PET-MAD-S 1.6 (machine-learned potential) predicts that a neutral Ge-on-Pd antisite defect in Ge2 Pd1 Rh1 Sr1 (No. 119) (25-atom supercell, elemental reference states) has a defect formation energy of 1.53 eV.
r2SCAN predicts that a Ga2 Ir1 O6(100) slab (No. 58) (d_slab = 9.0 Å) has a density of states within about 0.2 eV of the Fermi energy of 0.525 states/eV per atom.
r2SCAN gives As substituting for Te (next to 1 Pt and 2 V) in a sheet of PtV2Te6 (1 in 18) (remark: doubtful) a net spin magnetisation per cell of 8.688 μ_B.
PBEsol predicts that the (110) surface of RuFeP4 (P2/m) (9.7 Å film) has a work function of 4.99 eV.